When ScAl3O6 [Cm] is calculated with TPSS, the formation energy is -3.20 eV per atom.